Simulation summary

Compound & System & Functional & Remark & ⁷⁵As NQCC [MHz] & Asymmetry parameter η & Site spin magnetisation (Voronoi-cell integration) [electrons] & PAW-sphere s spin population of the atom [electrons] & N$_p$↑ − N$_p$↓ in the atom's PAW sphere [electrons] & d-projected spin magnetization within the atom's PAW sphere [electrons] \\
\hline
GaAs & $\mathrm{S_{As}}$–$\mathrm{v_{Ga}}$ complex, charge 0, spin 1, about Cs symmetry, nucleus: As with 3 Ga at 2.44 to 2.47 Å, 3.61 Å from the atom with the most spin & HSE06 & the ground state is unsure & 54.7 & 0.49 & 0.293 & 0.025 & 0.144 & 0.001 \\